DFT results

SiO2: α-quartz with 2 C and 1 N added, and 2 O removed, in charge state +1, structure cce59e by r2SCAN → energy relative to the starting structure -6.29 eV